Task: estimate the rev-vdW-DF2 result for CCHCHCHC adsorbed on Al/Ir-terminated IrAl(110) precovered with 15.6 Al per nm² (1.02 nm² cell).
Answer: shortest bond from adsorbate C to surface Al 1.95 Å, longest C-C bond length within the adsorbate 1.47 Å and longest C-H bond length within the adsorbate 1.10 Å

Task: estimate the rev-vdW-DF2 result for adsorbed CH3CNC(CH)CH2 on θ-CuAl2(101) with mixed Al/Cu termination.
Answer: shortest bond from adsorbate C to surface Al 1.96 Å, shortest bond from adsorbate N to surface Al 1.96 Å, shortest bond from adsorbate N to surface Cu 2.19 Å, shortest bond from adsorbate C to surface Cu 2.20 Å, longest C-C bond length within the adsorbate 1.50 Å and longest C-N bond length within the adsorbate 1.47 Å

Q: What does rev-vdW-DF2 give for CH3CC on the Al-terminated (100) surface of NiAl?
A: The shortest bond from adsorbate C to surface Al is 1.99 Å, the shortest bond from adsorbate C to surface Ni is 2.19 Å, the longest C-C bond length within the adsorbate is 1.51 Å and the C-H bond length within the adsorbate is 1.10 Å.